[DFT-r2SCAN] Cd3ZnS4 [P-4m2]: ρ = 4.627 g/cc, average distance from each atom to its closest neighbor = 2.473 Å, a-axis lattice constant = 4.049 Å, length of lattice vector c = 11.62 Å, average S-site bond length (4 nearest neighbors) = 2.494 Å
[DFT-HSE06] HfBe₂ [P6/mmm, #191]: calculated E_g = 0.00 eV
[r²SCAN+SOC] SrLuAuS₃ [Cmcm, #63]: mean atomic volume = 22.2 Å3/atom
[DFT-r2SCAN] MgCdHg₂Se₄ [Pm, #6]: electron effective mass m* = 0.07 m0
[DFT-HSE06] WPt₂ [I4/mmm, #139] (remark: doubtful: it includes the strain energy of another functional's geometry): heat of formation = -0.26 eV atom⁻¹
[DFT-r2SCAN] Ba₃Mg₄O₇ [Immm, #71]: mean density of states in a window of roughly ±0.4 eV centred on E_F = 0.087 states/eV per atom
[DFT-r2SCAN] FeCo2AlC [P4/mmm], -2% biaxial strain in the (100) plane: net spin moment = 0.76 Bohr magnetons per atom
[DFT-PBEsol] Al₄Sn [I4/m, #87]: mean atomic volume = 18.4 Å3/atom
[DFT-r2SCAN] PdZnAs [F-43m, #216]: mean density of states in a window of roughly ±0.4 eV centred on E_F = 0.339 states/eV per atom, highest Γ-point phonon frequency of the simulation cell = 194.1 1/cm
[r²SCAN+D4] Al₂B₃N₅ [I-4m2, #119], at a pressure of 4 GPa (remark: without LO-TO splitting): ω_max(Γ) = 1157 1/cm
[vdW-DF2] CsGeFBr₂ [P2₁/m, #11]: electron effective mass m* = 0.66 m0
[DFT-PBEsol] PdCu₂ [C2/m, #12]: mean atomic volume = 12.5 Å3/atom